Simulation summary

NCH2CH2N(ads) → NCH2CHN(ads) + H(ads) on NiAl(110) with mixed Al/Ni termination by optB88-vdW//rev-vdW-DF2 (remark: the same calculation in rev-vdW-DF2 missed its lab check) => intrinsic activation energy of the surface step, from the adsorbed reactant 0.98 eV
amorphous In-Ga-Zn-O (In:Ga:Zn = 1:1:2), Zn atom (bonded to 5 O at 1.94 to 2.44 Å), pristine structure from quench run 5 by HSE06 on r2SCAN geometries (remark: such values missed their lab check; a learned potential made the glass) => ⁶⁷Zn NQCC (C_Q) 22.7 MHz
gas-phase reaction Li(NEt2) → Li + NEt2 by a collision-limit estimate on ωB97M(2)//PBE0-D3(BJ) (remark: not checked against measurements) => log10 of an upper bound on the high-pressure rate constant in s⁻¹ at 200 °C -10.7, log10 of an upper bound on the high-pressure rate constant in s⁻¹ at 300 °C -6.0, log10 of an upper bound on the high-pressure rate constant in s⁻¹ at 400 °C -2.7
Mo(NH2)(PF3)5 adsorbed on Mo/N-terminated β-Mo2N(001) by rev-vdW-DF2 => nearest-neighbour F_ads–Mo_surf distance 2.41 Å, nearest-neighbour N_ads–Mo_surf distance 2.19 Å, largest Mo-P bond length inside the adsorbate 2.38 Å, largest F-P bond length inside the adsorbate 1.65 Å, length of the Mo–N bond in the adsorbed state 2.32 Å
a free-standing (-111) film of 5 cation layers cut from monoclinic (P21/c) Hf0.5Zr0.5O2, Hf and Zr in alternate planes, with 1 × (O replaced by 2 Cl) on each face per 44 Å² cell by LDA on r2SCAN+rVV10 geometries (remark: not checked against measurements) => specific surface energy (mean of both faces, relative to the crystal and free HCl and H2O at 0 K) 0.51 J/m^2, E_form referenced to monoclinic P21/c bulk and free molecular HCl and H2O at 0 K 140.9 meV per cation, reaction energy relative to the bare film per O replaced by 2 Cl, consuming HCl and releasing H2O (negative if favorable) -2.273 eV, absolute value of the vacuum-level discontinuity across the film 0.03 eV
α-cristobalite SiO2(101) surface with 4.9 single silanol groups per nm², band of the Si-O stretch of O bonded to In and Si (one mode per cell) at the reacting site after the step O-H* + InMe3 → O-InMe2* + CH4, computational cell 1.6 nm² in area by r2SCAN+rVV10 (remark: such values missed their lab check in r2SCAN+rVV10; the product may have lower forms) => vibrational frequency in the harmonic approximation 1016 cm^-1, harmonic vibrational frequency upon H-to-D isotopic substitution 1018 cm^-1
CO adsorbed on the hydroxylated (110) surface of rutile SnO2 carrying 4.7 terminal and 4.7 bridging OH per nm², coverage 0.78 per nm², reacted: CO2 (with O from the surface, unbound) by r2SCAN+rVV10 (remark: not checked against measurements; electrons probably enter the slab's conduction band, so it's sensitive to the cell and method; depends on the slab's thickness; other products may be lower) => reactive adsorption energy relative to the gas-phase molecule (negative = exothermic) 0.36 eV
antipolar o-ZrO2 (Pbca) with 6.25% Li cation substitution compensated by 4.69% vacancies on the O sublattice, 0 GPa, Zr30Li2O61 quasirandom supercell, single configuration by DFT-PBEsol (remark: not checked against measurements) => energy above the monoclinic phase 43.8 meV per formula unit
gas-phase reaction Si(OMe)3(OiPr) → Si(OH)(OMe)3 + propene by ωB97M-V//PBE0-D3(BJ) (remark: not checked against measurements) => ΔH^‡(298 K), single step 246.6 kJ mol⁻¹, GTS − G_reactants at 298 K and 1 bar, single step 245 kJ mol⁻¹, GTS − G_reactants at 500 K and 1 bar, single step 244 kJ mol⁻¹, GTS − G_reactants at 700 K and 1 bar, single step 243 kJ mol⁻¹
aqueous cleavage of the Si-H bond of SiH(SiH3)2-H (a cluster model of silicon) by two HF, 3 more waters included explicitly, 1 mol dm⁻³ etchant with its components already associated, proceeds associatively by ωB97M-V/SMD//B3LYP-D4 (remark: this method missed its lab check) => ΔGRC relative to isolated reactants (T = 25 °C) 31.5 kJ mol⁻¹, Gibbs activation energy ΔG‡ of TS1 measured from the separate reactants (4 H transfers with formation of the Si-F bond, 25 °C) 92.5 kJ mol⁻¹, free energy of the adduct intermediate relative to the isolated reactants at 25 °C 92.0 kJ mol⁻¹, G_rel of the product complex (25 °C, reference: infinitely separated reactants) -27.5 kJ mol⁻¹
TiO2:Al,H (rutile, 1 Al_Ti + 1 H_i in 8 f.u.), lowest-energy config. found, film: (001), biaxial strain: 0%, SG P1, axes: ideal rutile with a ≤ b by PBEsol on r2SCAN+rVV10 geometries (remark: this method missed its lab check) => optical dielectric constant along the a axis 6.41, high-frequency dielectric constant along b 6.50, electronic (ion-clamped) permittivity along c 7.49
diamond cubic elemental silicon (No. 227), Y at a substitutional site, net charge -1, off-centre Y in the optimised geometry by DFT (r2SCAN) (remark: rough, as an atom is too loosely held to be harmonic) => Y–Si bond-stretching force constant k (3 closest Si among the neighbours of Y and of its original site) 5.8 eV/Å², Y–Si stretching force constant for the 4th nearest Si among the neighbors of Y and of its initial site 4.6 eV/Å²
a-HfO2 slab with 6.7 surface OH per nm², reaction [C11H19O2]* + HfCl4 → Cl* + [C11H19O2]HfCl3* at a full inhibitor layer of 2,2,6,6-tetramethyl-3,5-heptanedione (enol) (bound by Hthd + OH* → C11H19O2* + H2O; 1.7 per nm²), 1.19 nm² of surface per supercell by r2SCAN+rVV10 (remark: an unconfirmed saddle; one patch of a glass that a learned potential made) => QTAIM charge of the reacting O atom at the transition state -1.30 e, QTAIM charge of the reacting Cl atom at the transition state -0.67 e
amorphous InGaZnO4 of low density (5.53 g/cm³), O atom (bonded to 2 In and 2 Zn; 3.96 Å from the defect) at interstitial H (charge +1; as a hydroxyl; nearest metals In at 2.6 Å, In at 2.6 Å, Ga at 2.8 Å, Zn at 3.1 Å and In at 3.1 Å) by LAK on r2SCAN geometries (remark: such values missed their lab check; a learned potential made the glass; includes a lasting rearrangement of the glass) => oxygen-17 quadrupolar coupling C_Q 1.97 MHz
Si3H8(ads) → SiH3SiH2SiH2(ads) + H(ads) on NiSi(111) with mixed Ni/Si termination by optB88-vdW//rev-vdW-DF2 (remark: the same calculation in rev-vdW-DF2 missed its lab check) => intrinsic activation energy of the surface step, from the adsorbed reactant 0.15 eV, transition-state energy relative to the gas-phase reactant -0.52 eV
Ru(0001) (clean surface), reaction Ru(tmm)(CO)3 → Ru(tmm)(CO)3* (between the inhibitors; Ru(tmm)(CO)3 = tricarbonyl(trimethylenemethane)ruthenium) at a full inhibitor layer of acetylacetone (enol) (bound by Hacac → C5H7O2* + ½ H2; 2.5 per nm²), less one molecule per cell,, 10 Pa gas pressure, 1.57 nm² cell by transition-state theory on optB88-vdW//r2SCAN+rVV10 (remark: not checked against measurements; from a constrained structure, not a true saddle; the top may be a constrained point on the way into the layer; with estimated vibrations) => log10(r_net / s⁻¹) per site at 150 °C, competing reactions neglected 4.1, log10(r_net / s⁻¹) per site at 250 °C, competing reactions neglected 3.7, log10(r_net / s⁻¹) per site at 350 °C, competing reactions neglected 2.9